Simulation summary

KNaLi2Se2 (space group P4mm) was studied in DFT-PBE, where its V/N equals 22.9 A^3/atom.
Co2IrTi (space group P4/mmm) was studied in MACE-MPA-0 (machine-learned potential), where its GH equals 100.2 GPa, its Hill-averaged Young's modulus equals 258.9 GPa, its stiffness matrix element C11 equals 343.4 GPa, its stiffness matrix element C12 equals 193.4 GPa, its stiffness matrix element C13 equals 166.3 GPa and its stiffness matrix element C33 equals 213.1 GPa.